Computed values

When ErGa [Cmcm, #63] is calculated with DFT-r2SCAN, the G is 50.9 GPa, the Young modulus is 125 GPa, the Poisson ratio (ν) is 0.23, the density ρ is 8.59 g/cm3, the bulk modulus (K) is 76.5 GPa and the universal elastic anisotropy index is 0.37. We ran DFT-r2SCAN on Ba2MgAu6Al [R-3m, #166] and found that its G is 16.1 GPa, its Young modulus is 44.3 GPa, its Poisson ratio (ν) is 0.38, its density ρ is 9.97 g/cm3, its bulk modulus (K) is 61.2 GPa and its universal elastic anisotropy index is 1.7. When PdAsSe4 [P2/m, #10] is calculated with r2SCAN+rVV10, the G is 21.6 GPa, the Young modulus is 55.2 GPa, the Poisson ratio (ν) is 0.28, the density ρ is 6.24 g/cm3, the bulk modulus (K) is 34.8 GPa and the universal elastic anisotropy index is 2.7. We ran r2SCAN+rVV10 on AgSn2GeAs4 [I-42m, #121] and found that its G is 7.7 GPa, its Young modulus is 22.2 GPa, its Poisson ratio (ν) is 0.43, its density ρ is 5.54 g/cm3, its bulk modulus (K) is 55.0 GPa and its universal elastic anisotropy index is 1.1. When FePt9Sn2 [P4/mmm] is calculated with DFT-r2SCAN, the G is 72.2 GPa, the Young modulus is 196 GPa, the Poisson ratio (ν) is 0.36, the density ρ is 18 g/cm3, the bulk modulus (K) is 229 GPa and the universal elastic anisotropy index is 0.15. When La2PtIn3 [P63/mmc] is calculated with DFT-r2SCAN, the G is 39.1 GPa, the Young modulus is 101 GPa, the Poisson ratio (ν) is 0.28, the density ρ is 9.17 g/cm3, the bulk modulus (K) is 77.8 GPa and the universal elastic anisotropy index is 0.01. When Sc5CS4 [I4/m] is calculated with DFT-r2SCAN, the G is 73.0 GPa, the Young modulus is 178 GPa, the Poisson ratio (ν) is 0.22, the density ρ is 3.60 g/cm3, the bulk modulus (K) is 105 GPa and the universal elastic anisotropy index is 0.23. When Ca2Pd2Au [Immm] is calculated with DFT-r2SCAN, the G is 25.4 GPa, the Young modulus is 68.7 GPa, the Poisson ratio (ν) is 0.35, the density ρ is 7.55 g/cm3, the bulk modulus (K) is 75.0 GPa and the universal elastic anisotropy index is 1.1. We ran DFT-r2SCAN on Ni8SiB2 [C2/m, #12] and found that its G is 49.9 GPa, its Young modulus is 140 GPa, its Poisson ratio (ν) is 0.40, its density ρ is 8.06 g/cm3, its bulk modulus (K) is 238 GPa and its universal elastic anisotropy index is 13. When Y2SnSi [P2_1/m, #11] is calculated with DFT-r2SCAN, the G is 51.4 GPa, the Young modulus is 127 GPa, the Poisson ratio (ν) is 0.23, the density ρ is 5.46 g/cm3, the bulk modulus (K) is 79.0 GPa and the universal elastic anisotropy index is 0.82. We ran r2SCAN+rVV10 on HgSbAs [P3m1, #156] and found that its G is 15.6 GPa, its Young modulus is 40.7 GPa, its Poisson ratio (ν) is 0.30, its density ρ is 8.56 g/cm3, its bulk modulus (K) is 33.0 GPa and its universal elastic anisotropy index is 4.1. When Mg4B6O12Se [I-43m, #217] is calculated with DFT-r2SCAN, the G is 77.0 GPa, the Young modulus is 201 GPa, the Poisson ratio (ν) is 0.31, the density ρ is 3.12 g/cm3, the bulk modulus (K) is 174 GPa and the universal elastic anisotropy index is 0.08. We ran r2SCAN+rVV10 on HgIBr [Cmc21] and found that its G is 5.5 GPa, its Young modulus is 14.3 GPa, its Poisson ratio (ν) is 0.29, its density ρ is 6.32 g/cm3, its bulk modulus (K) is 11.0 GPa and its universal elastic anisotropy index is 1.7. When Pr3Si2S8Br [C2/c, #15] is calculated with DFT-r2SCAN, the G is 20.6 GPa, the Young modulus is 54.6 GPa, the Poisson ratio (ν) is 0.32, the density ρ is 4.02 g/cm3, the bulk modulus (K) is 49.5 GPa and the universal elastic anisotropy index is 1.1. Experimentally, Pr3Si2S8Br (C2/c) has a density of 4.168 g/cm³ (single crystal, X-ray density). We ran r2SCAN+U on CrWF6 [R-3] and found that its G is 25.4 GPa, its Young modulus is 60.4 GPa, its Poisson ratio (ν) is 0.19, its density ρ is 5.62 g/cm3, its bulk modulus (K) is 29.4 GPa and its universal elastic anisotropy index is 7.7. We ran DFT-r2SCAN on CuPd2Te4 [C2/m, #12] and found that its G is 23.1 GPa, its Young modulus is 62.5 GPa, its Poisson ratio (ν) is 0.35, its density ρ is 8.08 g/cm3, its bulk modulus (K) is 69.4 GPa and its universal elastic anisotropy index is 0.71. When C13H14Cl2N2Zn [P2_1/m, #11] is calculated with r2SCAN+rVV10, the G is 3.3 GPa, the Young modulus is 9.2 GPa, the Poisson ratio (ν) is 0.38, the density ρ is 1.68 g/cm3, the bulk modulus (K) is 11.9 GPa and the universal elastic anisotropy index is 3.2. When La2Pd6Cu [C2/m, #12] is calculated with DFT-r2SCAN, the G is 31.0 GPa, the Young modulus is 85.4 GPa, the Poisson ratio (ν) is 0.38, the density ρ is 9.65 g/cm3, the bulk modulus (K) is 117 GPa and the universal elastic anisotropy index is 0.36. We ran DFT-r2SCAN on Tm2NiAs2 [P6_3/mmc, #194] and found that its G is 55.3 GPa, its Young modulus is 142 GPa, its Poisson ratio (ν) is 0.28, its density ρ is 9.22 g/cm3, its bulk modulus (K) is 105 GPa and its universal elastic anisotropy index is 0.16. When CaTiSeO6 [P-31c, #163] is calculated with DFT-r2SCAN, the G is 57.6 GPa, the Young modulus is 149 GPa, the Poisson ratio (ν) is 0.29, the density ρ is 4.05 g/cm3, the bulk modulus (K) is 108 GPa and the universal elastic anisotropy index is 1.1. When Ag2Bi [Fd-3m, #227] is calculated with DFT-r2SCAN, the G is 21.1 GPa, the Young modulus is 58.3 GPa, the Poisson ratio (ν) is 0.38, the density ρ is 10.8 g/cm3, the bulk modulus (K) is 80.5 GPa and the universal elastic anisotropy index is 0.18. We ran DFT-r2SCAN on CrTa2Se4 [C2/m, #12] and found that its G is 46.7 GPa, its Young modulus is 118 GPa, its Poisson ratio (ν) is 0.26, its density ρ is 8.74 g/cm3, its bulk modulus (K) is 82.1 GPa and its universal elastic anisotropy index is 0.54. We ran DFT-r2SCAN on Ba2Ti6O11N2 [Cm, #8] and found that its G is 73.9 GPa, its Young modulus is 189 GPa, its Poisson ratio (ν) is 0.28, its density ρ is 4.71 g/cm3, its bulk modulus (K) is 140 GPa and its universal elastic anisotropy index is 0.49. We ran DFT-r2SCAN on SmRh2Si2 [I4/mmm, #139] and found that its G is 95.7 GPa, its Young modulus is 239 GPa, its Poisson ratio (ν) is 0.25, its density ρ is 8.24 g/cm3, its bulk modulus (K) is 158 GPa and its universal elastic anisotropy index is 0.27. When TiGe [Pnma, #62] is calculated with DFT-r2SCAN, the G is 78.0 GPa, the Young modulus is 197 GPa, the Poisson ratio (ν) is 0.26, the density ρ is 6.28 g/cm3, the bulk modulus (K) is 136 GPa and the universal elastic anisotropy index is 0.50. In the lab, TiGe (orthorhombic, Pmm2) shows a density of 5.86 g/cm³. We ran DFT-r2SCAN on Er3Ru4Ge13 [Pm-3n] and found that its G is 61.1 GPa, its Young modulus is 157 GPa, its Poisson ratio (ν) is 0.29, its density ρ is 8.55 g/cm3, its bulk modulus (K) is 122 GPa and its universal elastic anisotropy index is 0.05. We ran DFT-r2SCAN on CaIn4 [Imma, #74] and found that its G is 9.4 GPa, its Young modulus is 26.3 GPa, its Poisson ratio (ν) is 0.40, its density ρ is 6.37 g/cm3, its bulk modulus (K) is 41.9 GPa and its universal elastic anisotropy index is 0.94. We ran DFT-r2SCAN on BaBAsO5 [P3121] and found that its G is 44.3 GPa, its Young modulus is 113 GPa, its Poisson ratio (ν) is 0.28, its density ρ is 4.57 g/cm3, its bulk modulus (K) is 82.7 GPa and its universal elastic anisotropy index is 0.58. We ran DFT-r2SCAN on SrRuF6 [P-1, #2] and found that its G is 25.7 GPa, its Young modulus is 66.0 GPa, its Poisson ratio (ν) is 0.29, its density ρ is 4.89 g/cm3, its bulk modulus (K) is 50.8 GPa and its universal elastic anisotropy index is 0.46. When SrScZn17 [R3m] is calculated with DFT-r2SCAN, the G is 52.0 GPa, the Young modulus is 130 GPa, the Poisson ratio (ν) is 0.25, the density ρ is 6.95 g/cm3, the bulk modulus (K) is 85.9 GPa and the universal elastic anisotropy index is 0.06. We ran r2SCAN+rVV10 on C10H8CoN8O2 [P-1, #2] and found that its G is 11.2 GPa, its Young modulus is 28.8 GPa, its Poisson ratio (ν) is 0.28, its density ρ is 1.89 g/cm3, its bulk modulus (K) is 17.5 GPa and its universal elastic anisotropy index is 2.7. We ran r2SCAN+rVV10 on Sr2BiInSe5 [Cmc2_1, #36] and found that its G is 22.8 GPa, its Young modulus is 58.4 GPa, its Poisson ratio (ν) is 0.28, its density ρ is 5.87 g/cm3, its bulk modulus (K) is 43.6 GPa and its universal elastic anisotropy index is 0.49.